Simulation summary

Formula & Space group & System & Method & Remark & Result \\
\hline
Cs2Zn(N3)4 (100) & Pca21 & outermost layer half a layer of N, subsurface N, from the bulk band edges & r2SCAN meta-GGA & - & ionization potential 5.9 eV \\
cesium hafnium fluoride (Cs2HfF6) & P-3m1 & Ba-on-Cs substitution (BaCs) & r²SCAN with HSE06 band edges & further charges may be stable & emission width at 300 K (hole capture at charge 0) 0.78 eV \\
In2TeO6 & P321 & N-on-O substitution (NO), Wyckoff site 6g, x = 0.09, y = 0.21, z = 0.22 & r²SCAN with HSE06 band edges & - & emission width at 300 K (hole capture at charge -1) 0.63 eV \\
Zr5Ga4 intermetallic & P63/mcm & neutral missing Ga atom (VGa), Wyckoff position 2b (0, 0, 0), in the Ga-rich limit & r2SCAN meta-GGA & - & formation energy 1.2 eV \\
Ca5SeS4 & C2/m & S self-interstitial (S_i) & HSE06 hybrid DFT & - & transition level above valence band (+2/+1) 0.08 eV; transition level below conduction band (+2/+1) 3.15 eV; transition level above valence band (+1/0) 0.17 eV; transition level below conduction band (+1/0) 3.06 eV; transition level above valence band (0/-2) 3.12 eV; transition level below conduction band (0/-2) 0.12 eV \\
scandium indium selenide (ScInSe2) & R3m & In self-interstitial (In_i) & r²SCAN+rVV10 with HSE06 band edges & - & transition level above valence band (0/-1) 0.00 eV; transition level below conduction band (0/-1) 0.39 eV \\
monoclinic Ga2O3 & - & Hf–Hf defect pair (HfGa–HfGa) & HSE06 hybrid DFT & shallow levels aren't counted & only stable charge 2 e \\
A-La2O3 (0001) & - & outermost layer O, subsurface La, from the bulk band edges & r2SCAN meta-GGA & - & ionization potential 5.6 eV \\
iron arsenide (FeAs4) & C2221 & C-on-As substitution (CAs), Wyckoff position 8c at (0.22, 0.48, 0.7) & r²SCAN with HSE06 band edges & - & transition level above valence band (0/-1) 0.02 eV; transition level below conduction band (0/-1) 1.48 eV \\
Ca2InNbO6 & P21/c & (001) surface, ending in Ca2O2 over 2 O, from the bulk band edges & r2SCAN meta-GGA & - & electron affinity 1.1 eV \\
(In0.25La0.75)2O3 & Ia-3 & statistically disordered mixed crystal & r2SCAN meta-GGA & - & formation energy -3.2 eV per atom \\
Ge2Sb2Te5 & P-3m1 & - & HSE06 hybrid DFT & - & computed layer band gap 0.59 eV \\
orthorhombic AgGaS2 (110) & - & outermost layer AgS, subsurface Ag, from the bulk band edges & r2SCAN meta-GGA & - & electron affinity 4.8 eV \\
silver magnesium aluminum telluride (AgMg2AlTe4) & I-42m & missing Al atom (VAl) & r²SCAN+rVV10 with HSE06 band edges & - & zero phonon line (electron capture at charge 0) 1.62 eV; relaxation energy (electron capture at charge 0) 1.15 eV; mean phonon energy (electron capture at charge 0) 15 meV; lower bound on the Huang Rhys factor (electron capture at charge 0) 76.4; classical barrier to nonradiative capture (electron capture at charge 0) 0.05 eV \\
monoclinic HfO2 & P21/c & Si–Mg defect pair (SiHf–MgHf) & r2SCAN meta-GGA & the host may rearrange around Mg_Hf–Si_Hf(0) & binding energy (positive if they attract) (Mg_Hf(0) + Si_Hf(0) → Mg_Hf–Si_Hf(0)) 1.23 eV \\
sinoite (Si2ON2) & - & N self-interstitial (N_i) & r²SCAN with HSE06 band edges & - & transition level above valence band (+1/0) 1.01 eV; transition level below conduction band (+1/0) 5.59 eV; transition level above valence band (0/-1) 3.35 eV; transition level below conduction band (0/-1) 3.26 eV; transition level above valence band (-1/-3) 4.46 eV; transition level below conduction band (-1/-3) 2.15 eV \\